Computed values

DFT-r2SCAN gives Sr2Zn4GaSn3 (space group P-4m2, #115) a near-Fermi-level density of states (DOS, window half-width ≈ 0.4 eV) of 0.237 states/eV per atom.

DFT-HSE06 predicts that Sr4PoS3 (space group Pm-3m, #221) has a hole effective mass (harmonic mean over directions) of 0.389 m_0, a shear modulus (VRH average) of 28.65 GPa, a Hill Young's modulus E_H of 70.43 GPa, a highest Γ-point phonon frequency of the simulation cell of 187.4 cm-1, a SrPo–SrS mixing energy (Fm-3m endmembers as reference) of 126.8 meV/atom and a ν_H of 0.229.

DFT-HSE06 gives the (001) surface of V4Rh (space group C2/m) (15.7 Å film) an electron work function of 3.86 eV.

DFT-HSE06 gives TiAl6 (space group C2/m, #12) a calculated energy gap of 0.00 eV.

PBEsol+D3(BJ) gives a (001) slab of Au2Ag3Zn6 (~10 Å thick, indexed on the ordered crystal's axes, outermost Au replaced by Hg) an electron work function of 4.48 eV.

DFT-HSE06 gives the (110) surface plane of YTaO4 (space group I41md, #109) (4.9 Å thick layer) a CBM depth below vacuum of 2.76 eV.

DFT-r2SCAN predicts that the (100) surface plane of V5Mo2 (space group C2/m, #12) (13.4 Å thick layer) has a near-Fermi-level density of states (DOS, window half-width ≈ 0.2 eV) of 1.072 states/eV per atom.

DFT-PBEsol gives Ag4SnSe5 (space group I4/m, #87) a lowest zone-center optical phonon frequency (negative if imaginary) of 55.55 cm-1.

DFT (LDA) gives the (11-20) surface of Y2BiTe (space group R-3m) (10.9 Å film) a calculated energy gap of 0.00 eV.

DFT-PBEsol gives substitutional Ti on the vanadium site (Ti_V) in V6WSi (space group Pm-3, #200) (1 out of 24) an energy of substitution of 0.18 eV.

DFT-HSE06 predicts that a (001) film of PtPd3Ag2 (about 8 Å thick (on the ordered crystal's own axes), with Cu for the outermost Ag) has a near-Fermi-level density of states (DOS, window half-width ≈ 0.2 eV) of 0.622 states/eV per atom.

DFT-r2SCAN predicts that the (110) surface plane of AgCu9 (space group P4/m, #83) (12.2 Å thick layer) has a mean NN distance of 2.482 Å, a separation of the film's two opposite outermost atomic planes of 11.34 Å and a shortest nearest-neighbor distance of 2.419 Å.

r2SCAN+D3(BJ) predicts that a nanosheet of Hf2TiSe6 (space group P-31m, #162) (layer count 4) has a CBM depth below vacuum of 5.34 eV.

DFT-HSE06 gives Hf4Ti2Si3Ge (space group Amm2, #38) a calculated energy gap of 0.00 eV.

r2SCAN+rVV10 predicts that Ir substituting for Co in FeCoNi2B2 (space group Cm) (1 in 6) (remark: doubtful) has a M_tot per cell of 25.86 Bohr magnetons.

PET-OMat-S (machine-learned potential) gives Co substituting for Ti in L12 TiPd3 (space group Pm-3m) (1 in 8) an energy of substitution of 2.60 eV.

DFT-HSE06 gives a neutral As antisite on the In site (AsIn) (next to 1 As and 3 Sb) in In2Al5As6Sb (space group Cm, #8) (supercell size: 42 atoms, reference: pure elements) (remark: doubtful: it includes the strain energy of another functional's geometry) a defect formation enthalpy ΔH_f of 0.77 eV.

SevenNet-l3i5 (machine-learned potential) predicts that Fe11RuSi2 (space group Cm, #8) (two dopants in close proximity) has a pair interaction energy (negative = attractive) of -0.915 eV.

DFT-PBEsol gives the (10-10) surface plane of Y6GaAs2 (space group P-62m, #189) (20.3 Å thick layer) an electron work function of 2.97 eV.

PBEsol+U+SOC predicts that Gd2AgZn (space group P4/mmm) has a near-Fermi-level density of states (DOS, window half-width ≈ 0.2 eV) of 0.716 states/eV per atom, a largest local spin magnetic moment μ_spin of 6.987 Bohr magnetons and a magnitude of the largest atomic orbital magnetic moment of 0.007 Bohr magnetons.

DFT-HSE06 predicts that the (100) surface plane of HfNb2Si2 (space group P4/mbm, #127) (6.8 Å thick layer) has a near-Fermi-level density of states (DOS, window half-width ≈ 0.2 eV) of 0.761 states/eV per atom.

PBEsol+D3(BJ) gives the (100) surface plane of Ba2CdAsBi (space group Cmc21, #36) (9.4 Å thick layer) (remark: doubtful: it includes the strain energy of another functional's geometry) a surface energy of 0.85 J m⁻².

SCAN+rVV10 predicts that the (001) surface plane of GeO2 (space group C2/m, #12) (10.5 Å thick layer) has a calculated lowest direct bandgap of 3.312 eV. As measured, bulk GeO2 (rutile, P42/mnm) has a band gap of 4.68 eV.

DFT-r2SCAN predicts that the (110) surface plane of Ta4MoCr (space group P4/mmm, #123) (8.9 Å thick layer) has a surface energy of 2.71 J m⁻².